Simulation summary

HfBaSb$_2$ (#166) / r2SCAN meta-GGA / mean density of states in a window of roughly ±0.2 eV centred on E$_F$ 0.177 states/eV per atom / average band velocity magnitude at E$_F$ 5.606 10⁵ m/s
GaSbAs$_2$ (#166) / r2SCAN meta-GGA / mean density of states in a window of roughly ±0.2 eV centred on E$_F$ 0.305 states/eV per atom / average band velocity magnitude at E$_F$ 12.79 10⁵ m/s / direction-averaged Drude plasma frequency 8.299 eV / basal-plane Drude plasma energy ħω_p 8.183 eV / c-axis unscreened plasma energy 8.527 eV / direction-averaged ρλ 10.08 10⁻¹⁶ Ω m²
ScPtCuZn (I-4m2), on the lattice of ScPtPdZn / r2SCAN meta-GGA / mean density of states in a window of roughly ±0.2 eV centred on E$_F$ 0.568 states/eV per atom / average band velocity magnitude at E$_F$ 4.755 10⁵ m/s
NbTi$_2$ZrGe$_2$ (#99) / HSE06 hybrid DFT / mean density of states in a window of roughly ±0.2 eV centred on E$_F$ 0.589 states/eV per atom
Cu3TiS2Te2 (Cmm2) / GGA-PBEsol / mean density of states in a window of roughly ±0.2 eV centred on E$_F$ 0.521 states/eV per atom / Hill shear modulus 19.21 GPa / polycrystalline Young's modulus (Hill) 48.98 GPa / VRH Poisson's ratio 0.275 / longitudinal wave speed c$_L$ in a polycrystal 3.398 km s⁻¹ / polycrystalline shear wave velocity 1.893 km s⁻¹
AlTaNb$_6$ (#65) / GGA-PBEsol / mean density of states in a window of roughly ±0.2 eV centred on E$_F$ 1.043 states/eV per atom / Hill shear modulus 53.27 GPa / polycrystalline Young's modulus (Hill) 145.2 GPa / VRH Poisson's ratio 0.363 / longitudinal wave speed c$_L$ in a polycrystal 5.197 km s⁻¹ / polycrystalline shear wave velocity 2.407 km s⁻¹
GaZr$_2$C (#160) / r2SCAN+rVV10 / mean density of states in a window of roughly ±0.2 eV centred on E$_F$ 0.312 states/eV per atom / average band velocity magnitude at E$_F$ 5.277 10⁵ m/s
Pt$_3$Se$_2$ (#155) / GGA-PBEsol / mean density of states in a window of roughly ±0.2 eV centred on E$_F$ 0.363 states/eV per atom / Hill shear modulus 28.45 GPa / polycrystalline Young's modulus (Hill) 79.89 GPa / elastic constant C$_{11}$ 200.5 GPa / elastic constant C$_{12}$ 132.4 GPa / elastic constant C$_{13}$ 89.88 GPa
RhAlMo$_2$ (#65), with the lattice vectors of Mo$_2$IrRh / LDA (VWN) / mean density of states in a window of roughly ±0.2 eV centred on E$_F$ 0.802 states/eV per atom / average band velocity magnitude at E$_F$ 3.579 10⁵ m/s
ZnPt$_2$Rh (#123) / optB88-vdW / mean density of states in a window of roughly ±0.2 eV centred on E$_F$ 0.830 states/eV per atom / average band velocity magnitude at E$_F$ 4.194 10⁵ m/s
Hf2SnN MAX phase (P63/mmc) / HSE12s / mean density of states in a window of roughly ±0.2 eV centred on E$_F$ 0.332 states/eV per atom
CuPtSc (#107) / r2SCAN meta-GGA / mean density of states in a window of roughly ±0.2 eV centred on E$_F$ 0.497 states/eV per atom / average band velocity magnitude at E$_F$ 4.585 10⁵ m/s / direction-averaged Drude plasma frequency 4.534 eV / basal-plane Drude plasma energy ħω_p 4.380 eV / c-axis unscreened plasma energy 4.826 eV / direction-averaged ρλ 12.50 10⁻¹⁶ Ω m²